When Re substituting for Sn in fluorite-type PtSn2 (Fm-3m) (1 in 16) is calculated with HSE, the density of states within about 0.4 eV of the Fermi level is 0.310 states/eV per atom, the spin polarisation near the Fermi level is 10.82 %, the net spin moment of the cell is 2.91 μB and the largest spin moment on one atom is 2.516 μB. When TiTa2NbMo4 (R-3m, No. 166) is calculated with r2SCAN+SOC, the density of states within about 0.4 eV of the Fermi level is 0.960 states/eV per atom. We ran HSE on a neutral Ta vacancy (next to 7 Ta and 7 W) in Ta7W5 (Cmmm) (24-atom cell) and found that its density of states within about 0.4 eV of the Fermi level is 0.720 states/eV per atom. When a (10-11)-oriented surface of MgZn2N2 (P-3m1, No. 164) (12.8 Å thick film) is calculated with PBEsol+U (remark: doubtful: it includes the strain energy of another functional's geometry), the surface energy is 1.50 J/m². We ran SCAN on Cu4Mg2SiGeSe7S (Pm) and found that its calculated band gap is 0.70 eV. When Ti3Ta3V2C4 (P3m1, No. 156) is calculated with optPBE-vdW, the density of states within about 0.4 eV of the Fermi level is 0.715 states/eV per atom, the spin polarisation near the Fermi level is 13.83 % and the largest spin moment on one atom is 1.370 μB. We ran PET-OMat-S (machine-learned potential) on Ag5Cu3 (R-3m, No. 166) and found that its elastic constant C44 is 24.80 GPa, its highest zone-centre vibration of the computed cell is 216.7 cm⁻¹, its Poisson's ratio (Hill average) is 0.383, its longitudinal speed of sound in a polycrystal is 3.813 km/s, its transverse speed of sound in a polycrystal is 1.660 km/s and its elastic Debye temperature is 222.8 K. We ran r²SCAN on Ca4Pb6As6O24BrCl (P-3, No. 147) and found that its calculated band gap is 3.93 eV.